Computed values

wurtzite gallium(III) nitride, (Sn_Ga + H_i) complex, charge +1, spin 1/2, about Cs symmetry, nucleus: Ga with 4 N at 1.93 to 1.96 Å, 3.23 Å from the atom with the most spin, mean of 2 alike / HSE06 (remark: this charge is never the stable one; the isotropic part lacks core polarization) / ⁶⁹Ga isotropic hyperfine coupling: -12.1 MHz / b(⁶⁹Ga) (axial hf term, A∥ = a + 2b): -0.45 MHz
β-gallia (C2/m), (Ca_Ga + F_O) complex, charge +1, spin 1/2, on the O site with 3 Ga at a mean 1.91 Å and the Ga site with 6 O at a mean 2.00 Å, about C1 symmetry, nucleus: Ga with 4 O at 1.80 to 1.90 Å, 1.9 Å from the atom with the most spin / DD-PBE0 on HSE06 geometries (remark: the isotropic part lacks core polarization) / ⁶⁹Ga isotropic hyperfine coupling: -73.2 MHz / b(⁶⁹Ga) (axial hf term, A∥ = a + 2b): 2.04 MHz